Compound & System & Method & Highest occupied state of the slab's upper half relative to the vacuum level [eV] & LUMO level of the upper half of the slab relative to vacuum [eV] \\
\hline
restructured bare (001) surface of monoclinic HfO$_{2}$ following uptake of 0.9 HBr per nm² & cell area 1.05 nm² & HSE06//r2SCAN+rVV10 & -8.33 & -2.49 \\